[r²SCAN+rVV10] La in place of Hf paired with a vacancy of O at the 180° domain wall on (100) in polar orthorhombic (Pca21) HfO2, with the tetragonal pattern reversed and the polar layers in register, charge +1, defect at (0, 0, 0) and (0.25, -0.25, -0.25) of the non-polar parent's cell, 3-fold O site, one defect per 51 Å² of wall (remark: not checked against measurements; the wall slides freely from some places; the wall is held partway through a step, so it depends on the defects' spacing; uncorrected for its images' field, which can attract the wall): domain-wall binding energy of the defect (positive = bound) = 0.908 eV
[PBEsol + Boltzmann transport with a constant relaxation time] Y₅Si₃H [P6₃/mcm], r2SCAN structure (remark: the same calculation in r2SCAN missed its lab check on Hall coefficients for a constant mean free path; a lower, magnetic state may exist; the mean Hall coefficient's sign depends on the scattering that is assumed; so anisotropic that a polycrystal's value can lie far from the mean): low-field Hall coefficient R0 for H ∥ a at T = 295 K = -11.6 ×10⁻¹⁰ m³/C, ordinary Hall coefficient R0 in the low-field limit (T = 295 K, H ∥ c, negative for electrons) = 22.8 ×10⁻¹⁰ m³/C, direction-averaged ordinary low-field Hall coefficient RH at 295 K (negative for electrons) = -0.153 ×10⁻¹⁰ m³/C
[LC-ωPBE-D3(BJ)/SMD//B3LYP-D4] aqueous-phase Ge–H bond breaking by the OH⁻ ion in GeH(GeH₃)₂-H (a molecular model of germanium), 1 further explicit water, etchant at 1 mol/L, an alternative to the lowest path found, direct path with no adduct (remark: this method missed its lab check; with so few waters the separated reactants lie too high, so the etchant seems too reactive; ωB97M-V's barriers for Ge and SiGe are far above those from measured etch rates): Gibbs energy of activation at 25 °C taken as the largest increase from the reactants or any preceding minimum = 117.2 kJ mol⁻¹
[r2SCAN] amorphous In-Ga oxide (In:Ga = 3:1), O atom (bonded to 4 In; 3.49 Å from the defect) at interstitial H (charge -1; as a hydroxyl; nearest metals In at 2.6 Å, In at 2.6 Å, In at 3.2 Å, Ga at 3.2 Å and In at 3.3 Å) (remark: not checked against measurements; a learned potential made the glass; it may ionize in a larger cell; metals trap two of the electrons, and in HSE06 such forms are almost never as stable as charge +1; without the cell's charged background, about 0.2 eV higher per unit of positive charge; with the core hole its sign may differ): O 1s BE shift (initial state only) vs. mean O BE of the defect-free film = -0.11 eV, defect-induced initial-state shift in the O 1s binding energy of the same atom = -0.03 eV